TaNbC in #156, (11-20) slab, film 4.7 angstroms in thickness
functional: MS-B86bl
E$_{vac}$ − E$_F$: 3.29 eV

Sb$_3$O$_4$Cl in #13, neutral point defect V$_\text{Cl}$, supercell of 32 atoms
functional: DFT (PBEsol)
total spin moment per cell: 1 Bohr magnetons